DFT results

With r²SCAN, we obtain for orthorhombic Sn3SiGe2C2 in #35 a formation energy of 0.6 eV/atom.
Calculations on an isolated sheet of ZrHf3Se4Te4 with HSE06 (remark: doubtful: it includes the strain energy of another functional's geometry) yield an energy of mixing from HfSeTe and ZrSeTe as such sheets of -0.265 meV/atom.
With PBEsol, we obtain for monoclinic SnGe2Si3N8 in #6 a lattice constant a of 7.868 Å, a lattice constant b of 3.045 Å, a lattice constant c of 7.996 Å and a β of the conventional cell of 119.3 °.
With PBEsol, we obtain for neutral interstitial O (O_i) in tetragonal IrO2 (iridium(IV) oxide) in #136 (24-atom supercell) a largest shift of a host atom of 0.602 Å.
With vdW-DF-cx, we obtain for the (001) facet of orthorhombic Zr2HfCN2 in #71 (4.9 Å thick) (remark: doubtful: it includes the strain energy of another functional's geometry) a surface energy of 3.0 J/m2.
With HSE06@PBE, we obtain for a sheet of W2MoS4Se2 an electron affinity of 3.6 eV.
Calculations on a neutral vacancy on the O sublattice (V_O) (4-fold site) in monoclinic YNbO4 (yttrium orthoniobate) in #13 (24 atoms per supercell, pure elements as reference) with PBEsol yield a formation energy of 5.8 eV.
Calculations on an As atom occupying a Se lattice site (As_Se) in monoclinic Sn4S5Se2Te in #8 (1/4 substitution) with LDA yield a substitution energy of 1.3 eV.
Calculations on monoclinic Al4Ti in #12 with LDA yield a formation energy of -0.2 eV/atom.
Calculations on Ac3In in P63/mmc with r²SCAN yield a lattice constant a of 7.747 Å and a lattice constant c of 5.941 Å.
As measured, TiO2 (TiO2(B)) has a band gap of 3.0 eV (n-type). Calculations on hexagonal TiO2 (titanium(IV) oxide) in #194 with WC yield a calculated band gap of 3.3 eV.
Calculations on monoclinic NbTaP2 in #5 with LDA (remark: doubtful: it includes the strain energy of another functional's geometry) yield a formation energy of -1.1 eV/atom.
Calculations on a neutral Al vacancy in Sc3AlN4 in R-3m (32-atom cell) with PBEsol (remark: doubtful: the moment doesn't fit the electron count, so bands are partly filled on this k-mesh) yield a net spin moment of the cell of 0.838 μB and a largest spin moment on one atom of 0.097 μB.
In experiments on ZrO2 (tetragonal, P42/nmc), the mean surface energy is 0.9 J/m² (powder, nanostructure, surface enthalpy, nanocrystalline, area from XRD crystallite size, oxide melt solution calorimetry). Calculations on the (100) surface of ZrO2 in P42/nmc (3.6 Å film) with rigid-ion Morse (force field) (remark: doubtful) yield a surface energy of 2.2 J/m2.
With PET-OMAD-S (machine-learned potential), we obtain for the (10-10) facet of hexagonal Hf2S (dihafnium sulfide) in #194 (8.7 Å thick) a surface energy of 2.0 J/m2.
With revPBE, we obtain for a neutral vacancy on the O sublattice (V_O) (next to 1 Si) in monoclinic MgSiO3 (magnesium metasilicate) in #12 (30 atoms per supercell, pure elements as reference) (remark: doubtful: it includes the strain energy of another functional's geometry) a formation energy of 5.3 eV.
With PBEsol, we obtain for orthorhombic MoRe2O9 in #65 a lattice constant a of 7.343 Å, a lattice constant b of 12.78 Å and a lattice constant c of 3.773 Å.
With PBEsol, we obtain for a Cl atom occupying a C lattice site (Cl_C) (site 2 of 4) in monoclinic Zr2CN in #6 (12.5% Cl doping) a density of states within about 0.4 eV of the Fermi level of 0.339 states/eV per atom.
With PBE, we obtain for the (11-20) facet of trigonal CuYOTe in #156 (8.0 Å thick) an ionization energy of 4.2 eV.
With r²SCAN, we obtain for a neutral vacancy on the La sublattice (V_La) in monoclinic La2O3 (lanthanum sesquioxide) in #12 (-2.4% biaxial strain in the (10-10) plane, 30-atom supercell) a net spin moment of the cell of 3 μB and a largest spin moment on one atom of 0.667 μB.
Calculations on a S atom occupying a P lattice site (S_P) (site 2 of 4) in rhombohedral Ga3InP4 in #160 (1/16 substitution) with PET-OMat-S (machine-learned potential) yield a substitution energy of -0.1 eV.
Calculations on a neutral vacancy on the Ag sublattice (V_Ag) in rhombohedral AgLaF4 in #166 (24-atom supercell) with PBEsol (remark: doubtful) yield a net spin moment of the cell of 1 μB and a largest spin moment on one atom of 0.227 μB.
Calculations on the (11-20) facet of trigonal LuYLa2O6 in #156 (5.7 Å thick) with PBE yield an ionization energy of 3.9 eV.
Calculations on monoclinic GaIn3Zn2Te8 in #5 with PET-MAD-S 1.6 (machine-learned potential) yield a transverse speed of sound in a polycrystal of 1.801 km/s and an elastic Debye temperature of 184.9 K.